First-principles data

[r2SCAN meta-GGA] (11-20)-oriented rhombohedral Hf₂InN surface [R3m, No. 160], 4.8 Å film: average nearest-neighbor distance ⟨dNN⟩ = 2.330 Å, film thickness (nucleus to nucleus) = 3.267 Å, shortest interatomic distance d_min = 2.053 Å
[HSE06 hybrid DFT] tetragonal La₄SbTe₇ [P-4m2, No. 115], I_Te (site 2 of 5), 1 in 14: density of states within about 0.4 eV of the Fermi energy = 0.154 states/eV per atom
[DFT (PBEsol)] tetragonal Ti₄RuPd [P4/mmm, No. 123]: density of states within about 0.2 eV of the Fermi energy = 0.680 states/eV per atom
[DFT (PBEsol)] trigonal Ni₂Au₃CuSn₆ [P-3m1, No. 164]: density of states within about 0.4 eV of the Fermi energy = 0.395 states/eV per atom
[PET-OMat-S (machine-learned potential)] tetragonal WPt₅Cu₄ [P4/mmm, No. 123]: volume = 14 Å³/atom
[DFT-LDA] (110)-oriented tetragonal TiNiAl₂ surface [P4/mmm, No. 123], 6.0 Å film: density of states within about 0.2 eV of the Fermi energy = 0.971 states/eV per atom
[r2SCAN meta-GGA] (110)-oriented tetragonal Mo₄Cr surface [I4/m, No. 87], 4.9 Å film: density of states within about 0.2 eV of the Fermi energy = 0.928 states/eV per atom
[vdW-DF-cx] Sb10Se3 [R-3m], neutral Sb vacancy (site 2 of 5), 52-atom cell, Sb-rich (remark: doubtful: it includes the strain energy of another functional's geometry): E_form = 1.4 eV
[DFT (PBEsol)] trigonal Li₂BaO₂ [P-3m1, No. 164]: Hill-averaged shear modulus GH = 26.27 GPa, Young's modulus (Voigt–Reuss–Hill average) = 70.00 GPa, elastic modulus C11 = 87.18 GPa, elastic modulus C12 = 48.49 GPa, elastic modulus C13 = 53.73 GPa, elastic modulus C33 = 169.3 GPa
[SevenNet-0 (machine-learned potential)] (100)-oriented orthorhombic VPd₂ surface [Immm, No. 71], 4.0 Å film: specific surface energy = 2.0 J/m²
[MS-PBEl] (110)-oriented cubic ZrIrCoZn surface [F-43m, No. 216], 8.7 Å film: density of states within about 0.2 eV of the Fermi energy = 0.639 states/eV per atom
[r2SCAN meta-GGA] MnCuGa [P-62m], Cd substituting for Ga, 1 in 9: density of states within about 0.4 eV of the Fermi energy = 0.437 states/eV per atom, DOS spin polarization near EF = -39.87 %, total spin magnetic moment of the cell = 32.02 μ_B, maximum spin magnetic moment on a single atom = 3.645 μ_B
[r2SCAN meta-GGA] Pd₂AuBi, thin film exposing the (110) face, about 9 Å thick, with Ag for the outermost Au (remark: doubtful): density of states within about 0.2 eV of the Fermi energy = 0.423 states/eV per atom
[DFT-LDA] Ir2Ni [Pnma], (001) surface, 7.9 Å film: calculated E_gap = 0.0 eV
[HSE06 hybrid DFT] (010)-oriented monoclinic BiTaO₄ surface [Cm, No. 8], 5.9 Å film: CBM depth below vacuum = 2.0 eV
[MACE-MPA-0 (machine-learned potential)] tetragonal Ni₁₀AlGaAs₂ [I4/mmm, No. 139]: volume = 12 Å³/atom
[MACE-MPA-0 (machine-learned potential)] triclinic Cu₃AgCd₂Ge₂S₂Te₆ [P1, No. 1]: bulk modulus K = 43 GPa
[r2SCAN meta-GGA] hexagonal YNi₂Zn₃ [P6/mmm, No. 191], Hf_Y, 1 in 6: ΔE_sub = 0.7 eV
[PBEsol+D3] orthorhombic MgZn₂HgSTe₃ [Amm2, No. 38] (remark: doubtful: the gap is so narrow that the bands may be inverted): directional harmonic mean hole mass ⟨1/mh*⟩⁻¹ = 0.107 m_e
[WC] (101)-oriented tetragonal TaNb₄Mn₅ surface [P4/mmm, No. 123], 5.9 Å film: density of states within about 0.2 eV of the Fermi energy = 1.069 states/eV per atom
[HSEsol] Hf₂SnSe₆, neutral Hf_Sn in a sheet, 36-atom cell: CBM depth below vacuum = 5.5 eV
[DFT (PBEsol)] orthorhombic Nb₅WPtAl [Pmm2, No. 25]: volume = 17 Å³/atom
[DFT (PBEsol)] orthorhombic KVHFCl₂ [Pmmm, No. 47]: volume = 19 Å³/atom
[DFT (PBEsol)] tetragonal PuOs₂Si₂ [I4/mmm, No. 139]: net magnetic moment μ = 1.0 μB/atom
[r2SCAN meta-GGA] TaMoN [P4/nmm], Re substituting for Ta, 1 in 8: a-axis length = 3.069 Å, lattice parameter c = 7.808 Å, ⟨dNN⟩ (dopant site, 5-fold coordination) = 2.191 Å, relative change in volume per atom = -0.582 %
[r2SCAN meta-GGA] Mg2AuAg [Fm-3m], (110) surface, 4.6 Å film: specific surface energy = 0.9 J/m²
[DFT (PBEsol)] orthorhombic TaFeSi [Pnma, No. 62], Mo_Ta, 1 in 8: density of states within about 0.4 eV of the Fermi energy = 0.732 states/eV per atom
[SOGGA] MoRhCo2 [P3m1], (11-20) surface, 6.6 Å film: work function Φ = 4.3 eV
[HISS] monoclinic Sr₃Au₄Al₂ [C2/m, No. 12]: calculated E_gap = 0.0 eV
[r2SCAN meta-GGA] cubic Ta₃NbNi₁₆Al₄ [P-43m, No. 215]: volume = 12 Å³/atom
[DFT (PBEsol)] monoclinic In₄S₃Se₃ [C2, No. 5]: θD from the mean sound velocity = 220.8 K
[HSE12] Sn₂PtS₅Se, neutral V_Sn (next to 6 S) in a sheet, 27-atom cell (remark: doubtful): CBM depth below vacuum = 4.2 eV